Simulation summary

r2SCAN meta-GGA gives S1 Si1 Te1 in P2_1/c a net moment of 0.0 μB per atom.

r2SCAN meta-GGA predicts that Cu9 Na1 Si3 in C2/m has a volume of 13 Å³ per atom.

r2SCAN meta-GGA predicts that In5 Pd1 Pr1 in P4/mmm (remark: 4f moments left out) has a net moment of 0.0 μB per atom.

r2SCAN meta-GGA predicts that Ag1 Pd3 S4 in Pm-3n has an energy of formation of -0.3 eV per atom.

r2SCAN+rVV10 gives Rb2AgNbS4 in Fddd a theoretical band gap of 2.5 eV.

r2SCAN meta-GGA gives a Fe1 Se5 Sm2 Sr1(112) slab in I4/mcm a surface energy of 0.4 J/m².

r2SCAN+rVV10 gives Cu3HgTe2 in C2/m an energy of formation of 0.0 eV per atom.

r2SCAN meta-GGA gives Al6 Tc1 in Cmcm an energy of the cheapest swap of two unlike atoms of 1.76 eV.

r2SCAN+rVV10 gives As1 Cd1 Sb1 Sn1 in I2_12_12_1 an energy of formation of -0.1 eV per atom.

r2SCAN+rVV10 gives In1 S2 Tl3 in P31m a bulk modulus of 24 GPa.

r2SCAN meta-GGA gives Ba1 Mo3 O10 in P2_1/c a volume of 14 Å³ per atom.

r2SCAN meta-GGA gives As2O5 in P212121 a density of 4.45 g/cm³, an energy above competing phases of -144 meV/atom and a cohesive energy of 4.06 eV/atom. Experiment gives As2O5 (P212121) a cohesive energy of 4.0329 eV per atom (0 K). Experiment gives As2O5 (phase not stated) a density of 4.32 g/cm³ (described as amorphous powder).

r2SCAN meta-GGA gives a Ca9 Ge5(11-20) slab in P6_3/m (remark: on (11−20), C next to Ca, H to Ca and Ge) a barrier to splitting gaseous CH4 in r2SCAN of 0.66 eV, a barrier to splitting adsorbed CH4 in r2SCAN of 0.82 eV and a transition-state energy for splitting CH4 in r2SCAN of 0.66 eV.

r2SCAN meta-GGA predicts that the (110) surface of Y2InGe2 in P4/mbm has a work function of 3.5 eV.

r2SCAN+rVV10 gives an O3 P4 S6(100) slab in P2_1/m a surface energy of 0.1 J/m².

r2SCAN meta-GGA gives a Cu1 V2(013) slab in Immm a work function of 4.6 eV.

r2SCAN meta-GGA gives La5Pb4 in Pnma a density of 8.08 g/cm³, an energy above competing phases of 2 meV/atom, a cohesive energy of 4.27 eV/atom and a states at Fermi level of 0.37 per eV per atom.

r2SCAN meta-GGA predicts that the V_Ge× defect in tetragonal GeO2 has a change of the net moment by a vacancy of 0.00 μB.

HSE06 hybrid DFT predicts that As5 La1 in P2_1/m has a theoretical band gap of 0.5 eV.

r2SCAN meta-GGA gives N8 Re1 Ti15 in Imm2 an energy of formation of -1.4 eV per atom.

r2SCAN meta-GGA gives As23 Ir8 Si1 in Pm an energy of formation of -0.5 eV per atom.

learned potential, on a structure that it relaxed and DFT didn't gives a Fe1 Ni4 Zn3(001) slab in P4/mmm (slab: large) an adsorption energy of H by a learned potential, on a structure that it relaxed and DFT didn't of -0.358 eV, an adsorption energy of CO by a learned potential, on a structure that it relaxed and DFT didn't of -1.25 eV and an adsorption energy of H less that of CO by a learned potential, on a structure that it relaxed and DFT didn't of 0.89 eV.

r2SCAN meta-GGA predicts that Ni3 Rh1 Si4 in Pm has a spin polarisation of the current, negative for the minority spin of 0.00 %, a lowest plasma frequency of any direction of 2.97 eV, a highest plasma frequency of any direction of 4.76 eV, a resistivity times mean free path of 16.9 10⁻¹⁶ Ω m², a resistivity times mean free path, along the best axis of 13.0 10⁻¹⁶ Ω m² and a resistivity times mean free path, along the worst axis of 32.6 10⁻¹⁶ Ω m².

r2SCAN meta-GGA gives Au1 Pd6 Zr1 in P4/mmm a shear modulus of 58 GPa and a Young's modulus of 157 GPa.